With r2SCAN molecular dynamics, we obtain for one impact of a neutral 25 eV Ar atom on hydroxylated α-cristobalite SiO2(101) with 4.9 nm⁻² single (≡Si–OH) silanols (incident along the normal, aimed at a point 0.1 Å from the highest Si atom, on a line that passes 0.87 Å from O at the top and 1.68 Å from H 0.1 Å above the top, slab at 0 K) (remark: the total energy wasn't well conserved; one trajectory, not a mean) a maximum Si recoil energy in the slab of 1.90 eV, a maximum O recoil energy in the slab of 9.69 eV and a maximum H recoil energy in the slab of 0.78 eV.
With DFT (r2SCAN), we obtain for Si on Hf's site next to Zr on Hf's site in monoclinic HfO2 [P21/c] (charge 0) a Bader charge on a single O atom at 3.0 Å from the defect centre of -1.31 e, a Bader charge on a single O atom at 3.1 Å from the defect centre, the lower of 2 distinct values there of -1.36 e, a net Bader charge of one oxygen atom located 3.1 Å from the center of the defect, for the higher-valued of 2 kinds of site there of -1.29 e, a Bader charge on a single Hf atom at 3.1 Å from the defect centre of 2.66 e, a Bader charge on a single O atom at 3.2 Å from the defect centre of -1.35 e and a Bader charge on a single O atom at 3.3 Å from the defect centre of -1.50 e.